derived from HSE06, and from the study of self-trapping (r2SCAN, with the carrier's self-interaction removed), with any spin-orbit correction gives monoclinic AlNbO4 (C2/m) a computed Eg (incl. any SOC shift) − STH level depth of 3.34 eV. r2SCAN meta-GGA predicts that the CuPdPt6 (111) surface (Fm-3m) has a surface energy γ of 1.68 J/m². r2SCANh predicts that Hg8Mg7O16Pb (C2/m) has a mean atomic volume of 14.0 Å³ per atom. r2SCAN meta-GGA gives Ba2Ge5O18Si3 (P-6) a density ρ of 4.43 g/cm3, a ΔE vs. competing phases of 12 meV per atom and a cohesive energy (E_coh) of 5.64 eV atom⁻¹. HSE06 hybrid DFT predicts that InLuO3 (Ibca) has a computed smallest direct gap of 3.60 eV. r2SCAN meta-GGA predicts that Ga2GeMgN4 (I-42m) has a mean atomic volume of 11.6 Å³ per atom. r2SCAN meta-GGA predicts that the (10-1) surface of Sr2YTaO6 (P21/c) (remark: on (10−1), next to O and Y) has an energy barrier for H2 dissociation from the molecularly adsorbed state (r²SCAN) of 0.46 eV, a ΔE‡_diss from H2(g) (r²SCAN) of 0.31 eV, a r2SCAN dissociative adsorption energy of H2 (adjacent fragments) of -0.66 eV and a H2 dissociation TS energy (r2SCAN) of 0.31 eV. r2SCAN meta-GGA gives the Al2NbTi3 (11-20) surface (P-3m1) a r2SCAN-calculated hydrogen adsorption energy ΔE_H of -1.23 eV. r2SCAN meta-GGA predicts that Mo3Ni2N (P4132) has a modulus of rigidity of 152 GPa and a Young's modulus of 390 GPa. r2SCAN meta-GGA gives a neutral Cu vacancy defect in BaCu2Te2 (Pnma) (Cu-rich) an E_form of -0.35 eV. HSE06 hybrid DFT predicts that CuAlSnS4 (Imma) has a computed smallest direct gap of 1.51 eV and a computed fundamental gap including spin–orbit effects of 1.45 eV. r2SCAN meta-GGA gives a neutral Li vacancy defect in Fe4Li8O11 (P1) a net moment change per monovacancy (ΔM_vac) of 1 Bohr magnetons. r2SCAN+rVV10 gives CaGdMg2 (Fm-3m) a bulk modulus B0 of 34 GPa. r2SCAN meta-GGA predicts that the Ge7In16Te32Zn (101) surface (I-4) has a surface energy γ of 0.18 J/m². r2SCAN+rVV10 predicts that Ag2GeHgSe3Te (Cm) has a mean atomic volume of 27.2 Å³ per atom. r2SCAN meta-GGA gives the (001) surface of La3SnO2 (I4/mmm) a surface energy γ of 0.79 J/m².